Calculated properties

monoclinic CdZn3Se2Te2 (Cm, #8), +1.2% biaxial strain in the (001) plane / PET-MAD-S 1.6+D3(BJ) (machine-learned potential) / lowest zone-centre optic mode frequency (negative when imaginary): 38.84 1/cm
rhombohedral ordered InSe0.75S0.25 (R3m, #160), +1% uniaxial strain along [11-20] / MACE-MPA-0+D3(BJ) (machine-learned potential) / lowest zone-centre optic mode frequency (negative when imaginary): 16.86 1/cm
tetragonal YIrPO (P4/nmm, #129) / SevenNet-l3i5 (machine-learned potential) / lowest zone-centre optic mode frequency (negative when imaginary): 15.02 1/cm
monoclinic CsGaSe2 (C2/c, #15) / DFT-PBEsol / lowest zone-centre optic mode frequency (negative when imaginary): 25.02 1/cm / mean electronic dielectric constant ε∞: 4.583 / zero-frequency electronic refractive index (directional average): 2.141